Formula  System  Method  Remark  Preexponential factor A at 300 °C [s⁻¹]
inward diffusive transport of F at the mixed Ni–Si termination of NiSi(010)  axes b < a < c, the most weakly bound atom of an adsorbed layer of 10.4 F atoms/nm² (6 per cell), with the others left on the surface, from its most stable site on the surface to that up to 2.15 Å deep  rev-vdW-DF2  not checked against measurements; metastable, as a structure with a displaced host atom lies lower; the saddle leads to a state with a displaced host atom  5.6e+12